Computed values

* oxygen vacancy in 2:3:1 amorphous In-Ga-Zn oxide (In:Ga:Zn cation ratio): HSE06 (relaxed in HSE06) + transition-state theory with r²SCAN prefactors (remark: a learned potential made the glass; not checked against measurements) standard deviation over samples of the activation energy of the defect's diffusivity at charge +2, 100 to 400 °C 0.29 eV